DFT results

Formula  System  Method  Remark  Result
a-InGaZnO (In:Ga:Zn = 2:2:1)  28 Ga atoms, defect-free quenched configuration #4  r2SCAN meta-GGA  not checked against measurements; a learned potential made the glass  standard deviation over atoms of the initial-state Ga 1s shift 0.21 eV; lowest initial-state Ga 1s binding-energy shift (relative to their mean) -0.43 eV; highest initial-state Ga 1s binding-energy shift (relative to their mean) 0.43 eV
rearranged form of bare monoclinic HfO2(001), after replacing 8.5 O per nm² by 2 F each  reaction O(surface) + F2(g) → 2 F(surface) + 1/2 O2(g), 1.05 nm² cell  r2SCAN+rVV10  not checked against measurements; a rebuilt layer, which a real surface needn't reach  mean reaction energy (from zero up to this coverage) -5.31 eV
t-phase HfO2 (P42/nmc) with 6.25% Al (cation-site basis) and 1.56% compensating O vacancies (O-site basis)  fully relaxed, single Hf30Al2O63 SQS  r2SCAN meta-GGA  the same calculation in r2SCAN+rVV10 missed its lab check; the tetragonal cell is distorted, and is tetragonal only on average  mean static permittivity (at fixed strain) 29.8; lowest principal static permittivity (at fixed strain) 21.4; middle principal static permittivity (at fixed strain) 32.3; highest principal static permittivity (at fixed strain) 35.6
organosilicate glass (SiCOH) with two methyl groups to three Si (modelled as Si27C18O45H54)  one Ar atom, at one cell's bottleneck, centred 1.8 Å from the nearest atom of the undisturbed glass, closest contact Ar to H 2.74 Å, at the transition state  r2SCAN+rVV10  the glass is a bond-switching model  Bader charge of Ar -0.01 e; largest displacement of an atom of the glass 1.18 Å; strain energy of the glass 0.17 eV
monoclinic P21/c ZrO2 co-doped with In (3.12%) and Nb (3.12%) on the cation sublattice  fully relaxed, single Zr30InNbO64 SQS  r2SCAN meta-GGA  not checked against measurements  mean optical permittivity 4.89
Cl atom adsorbed on the surface of a freestanding 1T-SnS2 monolayer  -  dielectric-dependent range-separated hybrid r2SCAN  -  most stable charge with Fermi level in mid gap 1 e; highest stable charge 1 e; lowest stable charge -1 e
the gas-phase dissociative ionization e⁻ + Mo(O)MeCl → Mo(O)Me + Cl⁺ + 2 e⁻  -  ωB97M-V//ωB97X-D3(BJ)  not checked against measurements  thermochemical threshold energy at 0 K 17.65 eV
electron-attachment-induced cleavage of vapor-phase GeH2(AsH3) into neutral GeH(AsH3) and the atomic hydrogen anion  -  PBE0-D3(BJ)//ωB97X-D3(BJ)  not checked against measurements  thermochemical threshold energy at 0 K 2.24 eV
gas-phase reaction Ga(iPr)3 → Ga(iPr)2 + iPr  -  ωB97M(2)//PBE0-D3(BJ)  not checked against measurements  bond dissociation enthalpy at 298 K 278.1 kJ/mol
surface reaction SiH2I_ads → SiHI_ads + H_ads on single-crystal Cu(111)  -  rev-vdW-DF2  -  Si-H distance in the transition state (breaking bond) 2.10 Å; magnitude of the transition state's imaginary frequency (rigid slab) 508 cm-1; net Bader charge on the adsorbate in the transition state -0.09 e; zero-point correction to the forward barrier -0.07 eV
gas-phase SF6 fragmenting into SF5 and atomic fluorine  -  ωB97M-V//ωB97X-D3(BJ)  not checked against measurements  bond dissociation energy at 0 K 4.37 eV
nitrogen-on-oxygen substitutional defect in InGaZnO4 (amorphous)  at an O site originally bonded to Ga at 1.88 Å, Zn at 2.06 Å, Ga at 2.15 Å, In at 2.18 Å, Fermi level at the conduction band minimum, against ½N2 and ½O2  DD-PBE0  a learned potential made the glass; not checked against measurements, and a related check on crystals missed; a single hole may be bound too weakly; one site in one model; may include the glass's own relaxation  formation energy (charge 0) 4.58 eV